A Si atom (in I2Si; bonded to 2 I, and to 2 O of the surface) of the adsorbed product of the step O-H* + O-SiI3* → (O)2SiI2* + HI (earlier: SiI4 binds at O-H and loses I as HI) on a-SiO₂ with OH coverage of 4.1 nm⁻² (θ = 0.69 nm⁻²) was studied in r2SCAN on r2SCAN+rVV10 geometries (remark: one small patch, and a learned potential made the glass; the surface is metastable, as it has a lower form; the product may have lower forms), where its Bader atomic charge q(Si) in the electronic ground state equals 2.70 e, its Bader charge on Si in the core-hole state, including the charge of the hole equals 1.86 e and its Bader electron gain ΔN of the adsorbate in response to core ionization (overestimates the transferred charge) equals 0.39.

Within r2SCAN on r2SCAN+rVV10 geometries, a surface Si atom (bonded to 3 Si, and to Si of the adsorbate; 0.4 Å below the adsorbate-free surface's top heavy atom) beside reacted SiH2(NHtBu)2 (split into C8H21N2Si (on Si) and H (on Si)) on clean Si(100)-p(2×2) with buckled dimers (θ = 0.42 nm⁻²) (remark: other products may be lower) is found to have a Bader atomic charge q(Si) in the electronic ground state of 0.04 e and a Bader charge on Si in the core-hole state, including the charge of the hole of -1.53 e.

A surface Si atom (bonded to 4 N, and to N of the adsorbate; 1.4 Å below the adsorbate-free surface's top heavy atom) beside intact adsorbed Hf(NMe2)4 on a-Si₃N₄ whose surface holds 4.3 F and 4.3 NH per nm² (θ = 0.86 nm⁻²) was studied in r2SCAN on r2SCAN+rVV10 geometries (remark: one small patch, and a learned potential made the glass; the surface is metastable, as it has a lower form), where its Bader atomic charge q(Si) in the electronic ground state equals 3.04 e and its Bader charge on Si in the core-hole state, including the charge of the hole equals 2.76 e.